| Crystal | Symmetry | System | Method | Result |
|---|---|---|---|---|
| C5H5NTe3 | P-1, no. 2 | - | rVV10 | softest optical mode frequency at q = 0 (negative if unstable) 18.17 cm-1 |
| Pb2Rh6SnTi3 | Immm, no. 71 | - | DFT (PBEsol) | softest optical mode frequency at q = 0 (negative if unstable) 75.02 cm-1 |
| AgCu3Sn5 | I-4m2, no. 119 | - | PET-OMAD-S (machine-learned potential) | softest optical mode frequency at q = 0 (negative if unstable) 40.76 cm-1 |
| Ge3Si | P21/m, no. 11 | (001) biaxial strain, ε = +2% | CHGNet 0.3.0 (machine-learned potential) | softest optical mode frequency at q = 0 (negative if unstable) 36.10 cm-1 |
| AgCu4Sc | F-43m, no. 216 | - | PET-OMat-S (machine-learned potential) | softest optical mode frequency at q = 0 (negative if unstable) 97.06 cm-1 |
| Ga3GeNi4 | R3, no. 146 | - | MACE-MPA-0 (machine-learned potential) | softest optical mode frequency at q = 0 (negative if unstable) 108.5 cm-1 |
| FeCoSe3 | Cmc21 | - | SevenNet-l3i5 (machine-learned potential) | softest optical mode frequency at q = 0 (negative if unstable) 88.80 cm-1 |
| Li4O5U | I4/m, no. 87 | (001) biaxial strain, ε = +1.5% | MACE-MPA-0 (machine-learned potential) | softest optical mode frequency at q = 0 (negative if unstable) 124.9 cm-1 |
| Au2CaSn2Y | P-3m1, no. 164 | - | hybrid DFT (HSE06) | softest optical mode frequency at q = 0 (negative if unstable) -70.77 cm-1 |
| Bi2CaZn2 | P-3m1, no. 164 | - | PET-OMAD-S (machine-learned potential) | softest optical mode frequency at q = 0 (negative if unstable) 28.56 cm-1 |
| ReSn4Ta3W4 | Amm2, no. 38 | - | PET-OMat-S (machine-learned potential) | softest optical mode frequency at q = 0 (negative if unstable) 47.31 cm-1 |
| BiInO8Ta2 | I-4, no. 82 | - | CHGNet 0.3.0+D3(BJ) (machine-learned potential) | softest optical mode frequency at q = 0 (negative if unstable) -78.82 cm-1 |
| NiRu2Ti | P4/mmm, no. 123 | - | DFT (LDA) | softest optical mode frequency at q = 0 (negative if unstable) 146.1 cm-1 |
| Al7NP6 | I-4m2, no. 119 | - | PET-MAD-S 1.6+D3(BJ) (machine-learned potential) | softest optical mode frequency at q = 0 (negative if unstable) 86.05 cm-1 |
| Fe2Ga2O5 | P-3m1, no. 164 | - | rVV10 | softest optical mode frequency at q = 0 (negative if unstable) 65.95 cm-1 |
| NiPt2Ti3 | P21/m, no. 11 | - | SevenNet-0 (machine-learned potential) | softest optical mode frequency at q = 0 (negative if unstable) 50.98 cm-1 |
| C18H10Cl2N2O4 | P21/c | - | optPBE-vdW | softest optical mode frequency at q = 0 (negative if unstable) 20.31 cm-1 |
| La2Pd3ZnSb4 | P-4m2 | - | MACE-MPA-0 (machine-learned potential) | softest optical mode frequency at q = 0 (negative if unstable) -51.86 cm-1 |
| Al2Mo | I4/mmm, no. 139 | - | HISS | softest optical mode frequency at q = 0 (negative if unstable) 234.2 cm-1 |
| CdPb4SeTe4 | Imm2, no. 44 | - | DFT (PBEsol) | softest optical mode frequency at q = 0 (negative if unstable) 19.94 cm-1 |
| C6H3I3 | P212121 | at 6 GPa | r2SCAN+D3(BJ) | softest optical mode frequency at q = 0 (negative if unstable) 37.34 cm-1 |
| Ni7Ta | Fm-3m, no. 225 | - | MACE-MPA-0 (machine-learned potential) | softest optical mode frequency at q = 0 (negative if unstable) 73.75 cm-1 |
| AuCl4Li3 | R3m, no. 160 | - | DFT (PBEsol) | softest optical mode frequency at q = 0 (negative if unstable) -64.50 cm-1; average high-frequency dielectric constant 3.214; long-wavelength refractive index n∞ averaged over polarisation directions 1.793 |
| Nb5Zn | P4/mmm, no. 123 | - | DFT (PBEsol) | softest optical mode frequency at q = 0 (negative if unstable) 51.83 cm-1 |
| IrSn8 | P-62m, no. 189 | - | DFT (PBEsol) | softest optical mode frequency at q = 0 (negative if unstable) 33.21 cm-1 |
| Al4Co2CuPt | R-3m, no. 166 | - | PET-OMat-S (machine-learned potential) | softest optical mode frequency at q = 0 (negative if unstable) 78.12 cm-1 |
| CdCu2Te4Zr | Aem2, no. 39 | - | hybrid DFT (HSE06) | softest optical mode frequency at q = 0 (negative if unstable) 26.38 cm-1 |
| Ga2La | P6/mmm, no. 191 | uniaxial strain ∥ [1-100]: +2%, transverse dimensions constant | SG4 | softest optical mode frequency at q = 0 (negative if unstable) 65.14 cm-1 |
| Co2AuSn | P4/mmm | - | MACE-MPA-0 (machine-learned potential) | softest optical mode frequency at q = 0 (negative if unstable) 70.25 cm-1 |
| Al2O7Ti2 | Fd-3m, no. 227 | - | CHGNet 0.3.0 (machine-learned potential) | softest optical mode frequency at q = 0 (negative if unstable) -366.3 cm-1 |
| ZrCo2P2 | I4/mmm | - | DFT (PBEsol) | softest optical mode frequency at q = 0 (negative if unstable) 156.0 cm-1 |
| As2BaMnO8 | C2/m, no. 12 | - | MACE-MPA-0 (machine-learned potential) | softest optical mode frequency at q = 0 (negative if unstable) 57.61 cm-1 |